Simulation summary

[HSE06 hybrid DFT] Ni2Cu2Al (I4/mmm), -2% equibiaxial strain in (001) (remark: doubtful: it relaxed to a cell whose proportions differ from the given one's by over 8%): DOS near E_F (about ±0.2 eV) = 0.208 states/eV per atom, strain energy E_s = 3.434 meV/atom, ⟨σ_∥⟩ (tension positive) = -2.466 GPa
[r2SCAN meta-GGA] Li4AgCl5 (R3m), -2% uniaxial strain along [1-100]: theoretical electronic band gap = 3.2 eV
[GGA-PBEsol] SrPd2P2 (P4/mmm): formation enthalpy = -0.9 eV/atom
[HSE06 hybrid DFT] MnCo5Pd2 (I4/mmm) (remark: without LO-TO splitting): top zone-centre optical mode = 277 cm-1
[r2SCAN meta-GGA] RhPt3 (Pmmm): DOS near E_F (about ±0.2 eV) = 1.786 states/eV per atom, average v_F = 3.265 10⁵ m/s, ħω_p (directional average) = 7.764 eV, direction-averaged ρλ = 3.651 10⁻¹⁶ Ω m², energy difference ΔE with respect to the Pm-3m phase = 3.93 meV/atom
[r²SCAN0] SrCaAgSb (F-43m) (remark: doubtful): theoretical electronic band gap = 0.7 eV
[LMBJ] stannite Cu2ZnSiTe4 (I-42m): theoretical electronic band gap = 0.7 eV [experiment: band gap 1.47 eV (stannite, 300 K, direct)]
[r2SCAN meta-GGA] ZrSi3C4 (P-4m2) (remark: doubtful): conduction-band effective mass = 0.50 m_e
[HSE06 hybrid DFT] ZnGeO3 (Amm2): formation enthalpy = -1.6 eV/atom
[HSE06 hybrid DFT] TiRu2RhAl2 (Cmmm) (remark: without LO-TO splitting): top zone-centre optical mode = 352 cm-1
[MACE-MPA-0 (machine-learned potential)] AgBi3S6 (P-1): cell volume per atom = 25 Å³ per atom
[r2SCAN meta-GGA] Sr2GeO4 (Ama2), -1% equibiaxial strain in (010) (remark: without LO-TO splitting): top zone-centre optical mode = 757 cm-1
[optB88-vdW] LaPtO4 (P-1), in the LaNiO4 lattice: DOS near E_F (about ±0.2 eV) = 0.601 states/eV per atom
[r2SCAN meta-GGA] BaSr2MgTe4 (P2/m): hole eff. mass (directional harmonic avg.) = 0.382 m_e
[r2SCAN meta-GGA] Y2Pd4SnSi3 (Amm2), on the lattice of Y2Mn4SnSi3: DOS near E_F (about ±0.2 eV) = 0.587 states/eV per atom
[PET-OMat-S (machine-learned potential)] ScPtZn (I4mm): lowest q = 0 optical phonon frequency ν_opt (minus sign if imaginary) = 107.7 cm-1
[HSE06+BSE] NaYSSe (R3m): E_b^exc of the direct-exciton ground state = 0.523 eV, lowest bright exciton energy = 3.249 eV, refractive index at λ = 589 nm from the Bethe–Salpeter equation = 2.627
[PBE0+SOC] SrZrP2O8 (C2/m), on the lattice of SrZrAs2O8: theoretical electronic band gap = 6.4 eV
[r2SCAN meta-GGA] LiZrPdGa (F-43m): Tr(κ_L)/3 at 300 K = 11.47 W m⁻¹ K⁻¹, direction-averaged lattice contribution to the thermal conductivity at 300 K with every element isotopically pure = 12.42 W m⁻¹ K⁻¹
[TASK] Ag2MgGeSe2Te2 (C2): conduction-band effective mass = 0.19 m_e
[GGA-PBEsol] CsLuSeTe (R3m): lowest q = 0 optical phonon frequency ν_opt (minus sign if imaginary) = 52.15 cm-1, ε_∞ (isotropic average) = 6.685, polarization-averaged long-wavelength refractive index = 2.586, Δn (n_e − n_o) = -0.310
[DFT-LDA] MnMoS4 (P2/m): net magnetic moment μ = 0.4 μ_B/atom
[PET-MAD-S 1.6 (machine-learned potential)] Zr2PtCuAl4 (Amm2): compression modulus = 126 GPa
[HSE06 hybrid DFT] CsHSe (P21/m): ρ = 3.357 g/cm^3, ⟨d_NN⟩ = 2.094 Å, lattice constant a = 5.012 Å, b-axis lattice constant = 5.662 Å, unit-cell parameter c = 7.563 Å, ∠(a, c) of the conventional cell = 101.1 deg